First-principles data

At the HSE06 level, Pd$_{8}$Au (I4/mmm) shows a density of states within about 0.2 eV of the Fermi energy of 1.207 states/eV per atom.
According to r²SCAN, PtNi$_{2}$(100) (C2/m) (11.6 Å thick film) has a density of states within about 0.2 eV of the Fermi energy of 0.811 states/eV per atom, a near-E$_{F}$ spin polarization of -70.84 % and a maximum local spin moment of 1.085 μ_B.
At the r²SCAN level, the (100) surface of V5Au (Cmmm) (8.7 Å film) shows a density of states within about 0.2 eV of the Fermi energy of 1.180 states/eV per atom.
At the r2SCAN+SOC level, TaNbWMo$_{3}$(001) (P2$_{1}$/m) (8.5 Å thick film) shows a density of states within about 0.2 eV of the Fermi energy of 0.872 states/eV per atom.
At the rVV10 level, a 2D sheet of TaMo$_{3}$S$_{4}$Se$_{4}$ (Pm) (thickness of 2 layers) shows a density of states within about 0.2 eV of the Fermi energy of 0.341 states/eV per atom.
According to r²SCAN, ScHfRuCo(110) (F$\bar{4}$3m) (6.7 Å thick film) (remark: doubtful) has a density of states within about 0.2 eV of the Fermi energy of 0.881 states/eV per atom.
At the LDA level, BaMgAu$_{2}$Zn(100) (I$\bar{4}$m2) (8.7 Å thick film) (remark: doubtful) shows a density of states within about 0.2 eV of the Fermi energy of 0.535 states/eV per atom.
At the HISS level, CoNi$_{4}$(100) (I4/m) (8.2 Å thick film) (remark: doubtful: the cells may be in different spin or electronic states, so their differences needn't come from the stated change) shows a density of states within about 0.2 eV of the Fermi energy of 0.221 states/eV per atom, a near-E$_{F}$ spin polarization of 3.62 % and a maximum local spin moment of 2.486 μ_B.
According to r²SCAN, Au$_{2}$GeSb(11$\bar{2}$0) (R$\bar{3}$m) (5.9 Å thick film) has a density of states within about 0.2 eV of the Fermi energy of 0.530 states/eV per atom.
At the PBEsol level, CoAuCu$_{4}$Sn$_{6}$(100) (C2/m) (6.2 Å thick film) shows a density of states within about 0.2 eV of the Fermi energy of 0.582 states/eV per atom.
At the r²SCAN level, a (100) film of HfNbPd (about 8 Å thick (on the ordered crystal's own axes), with Ag for the outermost Pd) shows a density of states within about 0.2 eV of the Fermi energy of 0.780 states/eV per atom.
At the MS-PBEl level, the (10-10) surface of Cr2Al (P-3m1) (14.1 Å film) shows a density of states within about 0.2 eV of the Fermi energy of 0.838 states/eV per atom.
At the HSE06 level, the (10-10) surface of Zr2RuGa3 (P63/mmc) (13.5 Å film) shows a density of states within about 0.2 eV of the Fermi energy of 0.556 states/eV per atom.
According to HSE06, RhSn$_{2}$(101) (I4/mcm) (10.6 Å thick film) has a density of states within about 0.2 eV of the Fermi energy of 0.450 states/eV per atom.
At the r²SCAN level, TiNbCN(110) (I4$_{1}$md) (9.2 Å thick film) shows a density of states within about 0.2 eV of the Fermi energy of 0.289 states/eV per atom.
According to HSE06, Ti$_{6}$ZnAs$_{2}$(10$\bar{1}$0) (P$\bar{6}$2m) (17.8 Å thick film) has a density of states within about 0.2 eV of the Fermi energy of 0.594 states/eV per atom.
According to r²SCAN, the (110) surface of LaYGa2 (P4/mmm) (10.2 Å film) has a density of states within about 0.2 eV of the Fermi energy of 0.673 states/eV per atom.
At the HISS level, NiCuZnAl(110) (P4mm) (4.1 Å thick film) shows a density of states within about 0.2 eV of the Fermi energy of 0.436 states/eV per atom.
According to r²SCAN, the (110) surface of LiPdH (P4/mmm) (15.6 Å film) has a density of states within about 0.2 eV of the Fermi energy of 0.141 states/eV per atom.
According to r2SCAN+D3(BJ), Cu$_{2}$InSn(100) (Pmmn) (8.1 Å thick film) (remark: doubtful) has a density of states within about 0.2 eV of the Fermi energy of 0.438 states/eV per atom.
According to r2SCAN+rVV10+SOC, Ba2MgSn6 (P-3m1) (remark: doubtful) has a density of states within about 0.2 eV of the Fermi energy of 0.423 states/eV per atom.
According to SOGGA, TiMnAl$_{2}$(110) (P4/mmm) (5.9 Å thick film) has a density of states within about 0.2 eV of the Fermi energy of 0.988 states/eV per atom, a near-E$_{F}$ spin polarization of -12.86 % and a maximum local spin moment of 3.346 μ_B.
At the PBEsol level, L12 PdCu$_{3}$ shows a density of states within about 0.2 eV of the Fermi energy of 0.386 states/eV per atom and a ⟨v$_{F}$⟩ of 6.897 10⁵ m/s.
At the PBEsol level, the (001) surface of Ti2Rh (Cmcm) (10.9 Å film) shows a density of states within about 0.2 eV of the Fermi energy of 1.127 states/eV per atom.
At the r²SCAN level, ScZrRuFe(110) (F$\bar{4}$3m) (4.5 Å thick film) shows a density of states within about 0.2 eV of the Fermi energy of 1.157 states/eV per atom, a near-E$_{F}$ spin polarization of -44.08 % and a maximum local spin moment of 2.583 μ_B.
At the r²SCAN level, the (100) surface of CaPtGe (Imm2) (8.6 Å film) shows a density of states within about 0.2 eV of the Fermi energy of 0.395 states/eV per atom.
At the LDA level, the (10-10) surface of Sc2CoAl3 (P63/mmc) (13.6 Å film) shows a density of states within about 0.2 eV of the Fermi energy of 0.731 states/eV per atom.
According to PBEsol, TiGa(001) (I4$_{1}$/amd) (4.8 Å thick film) has a density of states within about 0.2 eV of the Fermi energy of 1.375 states/eV per atom.
At the r2SCAN+D3(BJ) level, the (10-10) surface of SrMg2Ag2Sn2 (R-3m) (6.8 Å film) shows a density of states within about 0.2 eV of the Fermi energy of 0.462 states/eV per atom.
At the r²SCAN level, ordered ScTe$_{0.5}$Se$_{0.5}$ (R$\bar{3}$m) shows a density of states within about 0.2 eV of the Fermi energy of 0.560 states/eV per atom and a ⟨v$_{F}$⟩ of 3.291 10⁵ m/s.
According to PBEsol+SOC, U$_{2}$Co$_{2}$Sn(100) (P4/mbm) (10.8 Å thick film) has a density of states within about 0.2 eV of the Fermi energy of 1.963 states/eV per atom, a maximum local spin moment of 1.476 μ_B and a max. abs. orbital moment on a single atom of 1.756 μ_B.
According to HSE06, Fe$_{5}$Si(11$\bar{2}$0) (P$\bar{3}$m1) (7.9 Å thick film) has a density of states within about 0.2 eV of the Fermi energy of 0.282 states/eV per atom, a near-E$_{F}$ spin polarization of -18.52 % and a maximum local spin moment of 3.061 μ_B.